DFT results

Q: What does DFT-r2SCAN give for an O atom (bonded to 2 Ga and 1 Zn; to 3 Ga without the defect; 3.37 Å from the defect) at an O vacancy (charge +2; the missing O was bonded to 1 Ga and 2 Zn; nearest metals Zn at 2.5 Å, Zn at 2.5 Å, Ga at 2.8 Å, Ga at 3.1 Å and Ga at 3.4 Å) in a-GaZnO (Ga:Zn = 1:1) (remark: such values missed their lab check; a learned potential made the glass; includes a lasting rearrangement of the glass)?
A: The C_Q(¹⁷O) is 4.65 MHz and the asymmetry parameter of the nuclear quadrupole interaction is 0.51.

Task: estimate the r²SCAN on HSE06 geometries result for Sn on Ga's site next to interstitial O in β-Ga2O3 (C2/m) (charge 0, spin 1/2, on the Ga site with 6 O at a mean 2.00 Å, about C1 symmetry, nucleus: O with 2 Ga at 1.86 to 1.91 Å, 1 Sn at 2.05 Å and 1 O at 2.11 Å, 2.11 Å from the atom with the most spin) (remark: this charge is never the stable one).
Answer: ¹⁷O nuclear quadrupole coupling e²Qq/h 1.98 MHz and spin-up minus spin-down electron count in the atom's Voronoi cell 0.218 electrons

Task: estimate the r²SCAN+rVV10//rev-vdW-DF2 result for the reaction Ni(CH3CH(CH2)NCHCHNCH(CH3)CH3)(iPr-dad)* → Ni(iPr-dad)* + CH3CH(CH2)NCHCHNCH(CH3)CH3* on Al-terminated NiAl(100) (iPr-dad: 1,4-diisopropyl-1,4-diazabutadiene) (remark: the same calculation in rev-vdW-DF2 missed its lab check; the saddle has no imaginary mode on a rigid slab; DFT didn't follow the whole path).
Answer: E_a from the adsorbed reactant 0.97 eV

Q: What does r²SCAN+rVV10 give for the antipolar Pbca phase of ZrO2 with 6.25% Sn substitution on the cation sublattice (epitaxial constraint: polar phase (001), biaxial strain 0%, orientation of lowest energy for this phase, 1 SQS, Zr30Sn2O64)?
A: The volume per cation is 33.55 Å³ and the mean biaxial stress (tension positive) is -0.2 GPa.

Q: What does r²SCAN-D4/SMD//B3LYP-D4 give for the aqueous oxidation of the Si-H bond of Si-H on the dimer of a nine-atom cage cut from Si(100) and capped with H (a cluster model of silicon) by ClO⁻ (3 additional H2O treated explicitly, etchant at 1 mol dm⁻³, oxidation in one elementary step as an alternative to the lowest route found) (remark: this method missed its lab check; only the oxidant's O transfer was searched, and its Cl transfer may be much faster)?
A: The Gibbs free energy barrier at 25 °C (largest rise from the reactants or any preceding minimum) is 41.1 kJ/mol.

Q: What does DFT-r2SCAN give for a defect pair of an O vacancy defect and a Si dopant on a La site in hexagonal La2O3 (Q = +3 e, one O site with CN = 6, d(O–La) = 2.73 Å, the other with CN = 4, d(O–La) = 2.37–2.45 Å)?
A: The net Bader charge of one oxygen atom located 4.7 Å from the centre of the defect is -1.54 e, the net Bader charge of one lanthanum atom located 4.8 Å from the centre of the defect is 2.08 e, the net Bader charge of one oxygen atom located 5.0 Å from the centre of the defect is -1.37 e, the net Bader charge of one oxygen atom located 5.1 Å from the centre of the defect is -1.36 e and the net Bader charge of one lanthanum atom located 5.4 Å from the centre of the defect is 2.11 e.

Q: What does DFT-r2SCAN give for a Ru dopant on an Al site in luzonite Ga3AlAs4 (ordered phase of the alloy) (remark: this charge state isn't settled)?
A: The Q_Bader(Ru), q = -1 is 0.09 e.

Task: estimate the DFT-r2SCAN result for an In atom (bonded to 5 O; to 6 O without the defect; 3.87 Å from the defect) at an O vacancy (charge +2; the missing O was bonded to 2 In and 2 Zn; nearest metals In at 2.1 Å, Zn at 2.4 Å, In at 2.5 Å, Zn at 2.7 Å and Zn at 2.9 Å) in amorphous In-Ga-Zn-O (In:Ga:Zn = 5:1:3) (remark: not checked against measurements; a learned potential made the glass; includes a lasting rearrangement of the glass; without the cell's charged background, about 0.2 eV higher per unit of positive charge; with the core hole its sign may differ).
Answer: initial-state indium 1s core-electron binding energy minus its mean value in the film without defects 0.09 eV and In 1s BE shift (initial state only, same atom, defective minus pristine) 0.09 eV

Q: What does harmonic transition-state theory on rev-vdW-DF2 give for the reaction CoCp(CO)2* → CoCp(CO)* + CO* on Co/Si-terminated CoSi(100) precovered with 15.4 H per nm² (surface cell area 1.56 nm²) (remark: this method missed its lab check on clean surfaces' barriers; the barrier may be too high, as the path starts above the reactants' lowest state; may be too fast, as any rise to the separated fragments isn't counted)?
A: The log10 of the rate constant of the forward reaction in s⁻¹ at 200 °C is 6.2, the log10 of the rate constant of the forward reaction in s⁻¹ at 300 °C is 7.3, the log10 of the rate constant of the forward reaction in s⁻¹ at 400 °C is 8.1 and the log10(s_r) at 300 °C, with s_r the reactive sticking coefficient without blocking by the layer is -0.1.

Q: What does DFT-HSE06 give for Al,Gd-codoped m-HfO2 (P21/c), 6.25% Al and 6.25% Gd per cation site, compensating V_O on 3.12% of O sites (zero external stress, random alloy modelled by one Hf28Al2Gd2O62 SQS)?
A: The ⟨ε^S⟩, static relative permittivity is 17.2, the smallest principal value of ε_r^S (static) is 15.4, the intermediate principal value of the clamped static dielectric tensor is 17.2 and the maximum principal value of the clamped static dielectric tensor (constant strain) is 19.1.

Q: What does DFT-r2SCAN give for ordered Ir-for-Ru substitution (1 per 16 Ru sites) in Ru (P63/mmc, #194) (charge-neutral Ru15Ir cell with P-6m2 symmetry) (remark: good to about 1 Å³)?
A: The solute-induced change in volume ΔV per atom of iridium, referenced to the pure matrix is 0.6 Å³.

Q: What does DFT-r2SCAN give for the P-4m2 phase of InAlP2 with zinc substituted for 3.12% of its indium atoms (3.4×10²⁰ dopants per cm³) (ordered alloy, neutral dopants in a periodic supercell, undoped r2SCAN lattice parameters, without SOC) (remark: not checked against measurements)?
A: The energy difference between the valence band edge and the Fermi level (E_v − E_F) is 0.142 eV and the E_C − E_F is 2.048 eV.

Task: estimate the RPBE on r²SCAN geometries result for a Na dopant on a Ti site in Ti2N (P42/mnm, #136) (chemical potentials bounded by the elemental phases or spontaneous vacancy formation, competing compounds not considered) (remark: not checked against measurements).
Answer: Na impurity formation energy in the Ti-rich limit, referenced to bulk Na 3.66 eV and Na impurity formation energy in the N-rich limit, referenced to bulk Na 1.88 eV

Task: estimate the r²SCAN ΔSCF on r²SCAN+rVV10 geometries result for a C atom (in C4H13N2Si; bonded to 3 H and N; one of 4 alike) of the adsorbed product of the step O-H* + SiH(NMe2)3 → O-SiH(NMe2)2* + HNMe2 on hydroxylated wz-ZnO(0001) (5.6 μ-OH nm⁻²) (at a coverage of 0.92/nm²) (remark: not checked against measurements; the slab has an unscreened polarization field; the product may have lower forms).
Answer: C 1s core-level shift relative to C bonded to 3 H and N in gas-phase SiH(NMe2)3 -1.63 eV, initial-state contribution to ΔE_B(C 1s), referenced to the C site with one N and 3 H neighbors in HSi[N(CH3)2]3(g) -0.35 eV and screening part of the carbon 1s chemical shift, ref. C bound to 3 H and N in gaseous 3DMAS -1.28 eV

Q: What does r²SCAN+rVV10 give for monolayer In2Se3 with the α-In2Se3-type structure (at +2% biaxial strain, in a form with sixfold metals and the middle anion off-centre, on the polar form's lattice) (remark: not checked against measurements)?
A: The energy relative to the polar phase is 56.38 meV per 5-atom cell.

Task: estimate the HSE06 ΔSCF on r²SCAN geometries result for a defect pair of Li in an interstitial position and a substitutional B atom in alpha-Ge (at the measured lattice, charge 0, atom: Ge with 1 B at 2.19 Å, 3 Ge at 2.47 to 2.54 Å and 1 Li at 2.64 Å, 2.2 Å from the defect) (remark: such values missed their lab check; one k-point can split like atoms by about 0.3 eV).
Answer: Ge 2p core-level shift relative to the perfect crystal 0.04 eV